Task: estimate the r2SCAN result for ScCo6Ge6 (P6/mmm).
Answer: density 8.32 g/cm3, energy relative to competing phases 35 meV atom⁻¹, crystal binding energy relative to isolated atoms 4.49 eV/atom and density of states at the Fermi level 0.36 per eV per atom

Q: What does HSE06+D3 give for BiSbTe3 (Pnma, No. 62)?
A: The atomic volume is 31.2 Å³ per atom.

Task: estimate the strained cells' levels (r²SCAN, without spin-orbit coupling) result for CuMg2InSe4 (I-42m, No. 121) (temperature: 600, bands: hse06, carriers: holes, doping: 19).
Answer: hole deformation potential Ξh 0.9 eV

Q: What does anisotropic Eliashberg theory in PBEsol give for La2Pt8As (Amm2, No. 38)?
A: The Tc obtained by solving the anisotropic Eliashberg equations is 0.0 K.

Task: estimate the r²SCAN+rVV10 result for ScCoSi (Pnma).
Answer: net magnetic moment μ 0.00 μB/atom

Q: What does r²SCAN+rVV10 give for the Bi2O2Se(1 0 1) surface (I4/mmm, No. 139)?
A: The ionization potential (IP) is 4.67 eV.
Experimentally, Bi2O2Se (I4/mmm) has an ionisation energy of 5.1 eV (n-type, valence band level).

Q: What does r²SCAN+rVV10 give for BaPdIn2 (Cmcm, No. 63)?
A: The net magnetic moment μ is 0.00 μB/atom.

Q: What does a fit to the RPA's screening (on r²SCAN's bands) give for Mg6N3I2Br (P-3m1, No. 164)?
A: The range-separation parameter μ is 1.26 Å⁻¹.

Task: estimate the r²SCAN+rVV10 result for BaZnS2 (Pnma, No. 62).
Answer: shear modulus G 28 GPa and tensile modulus 72 GPa

Task: estimate the Boltzmann equation in r²SCAN+rVV10 result for Ag2BeGeS4 (I-4, No. 82).
Answer: off-diagonal share of the lattice thermal conductivity at 300 K from r2SCAN Boltzmann transport 12.69 %, κ_lat anisotropy (most conductive over least conductive direction) at T = 300 K in r2SCAN with a dispersion correction 1.31, lattice thermal conductivity along the least conductive direction at 300 K (dispersion-corrected r2SCAN) 0.87 W/mK, mean phonon Γ/ω (r2SCAN+vdW, 300 K) 3.4 % and average lattice thermal conductivity at 300 K from the Boltzmann transport equation with r2SCAN 1.05 W/mK

Q: What does Boltzmann equation in r²SCAN give for wurtzite AlN (P63mc, No. 186)?
A: The off-diagonal share of the lattice thermal conductivity at 300 K from r2SCAN Boltzmann transport is 0.00 %, the anisotropy factor κ_lat(max)/κ_lat(min) at T = 300 K from the BTE with the r2SCAN meta-GGA is 1.11, the lattice thermal conductivity along the least conductive direction at 300 K (BTE, r2SCAN) is 308.51 W/mK, the ⟨Γ/ω⟩ (phonon BTE, r2SCAN, 300 K) is 0.20 % and the average lattice thermal conductivity at 300 K (r2SCAN) is 330.56 W/mK.
Measurements on it find a thermal conductivity of 2.85 W/(cm K) (wurtzite, 300 K, highest measured value).

Task: estimate the r2SCAN result for YbAuIn (P-62m, No. 189).
Answer: bulk modulus B0 74 GPa